Crystal	Space group	Case	Theory	Remark	Result
hexagonal YInO3	No. 185	electrons as charge carriers	HSE06 with spin–orbit coupling	-	Seebeck coefficient at 900 K (doping 1e+18 per cm³) -522 μV/K; Seebeck coefficient at 900 K (doping 1e+19 per cm³) -326 μV/K; Seebeck coefficient at 900 K (doping 1e+20 per cm³) -147 μV/K
CaTi2SnO6	No. 38	-	r²SCAN	signs depend on the cell's orientation	piezoelectric stress coefficient (e15) -1.17 C/m²; piezoelectric stress coefficient (e24) -1.39 C/m²; piezoelectric stress coefficient (e31) -0.69 C/m²; piezoelectric stress coefficient (e32) -0.74 C/m²; piezoelectric stress coefficient (e33) -1.51 C/m²
Ba2Zn	No. 139	-	r²SCAN	-	plasma energy 3.5 eV; root mean square Fermi speed 0.43 ×10⁶ m/s; states of both spins at Fermi level 1.13 per eV per atom; electron phonon coupling lambda 0.49; transport electron phonon coupling 0.50; phonon energy below which half of the transport coupling lies 8.1 meV
Zn2AlO2N	No. 36	-	r²SCAN	-	rms displacement at 298 K (Zn, a) 0.075 Å; rms displacement at 298 K (Zn, b) 0.077 Å; rms displacement at 298 K (Zn, c) 0.082 Å; rms displacement at 298 K (Al, a) 0.065 Å; rms displacement at 298 K (Al, b) 0.063 Å; rms displacement at 298 K (Al, c) 0.066 Å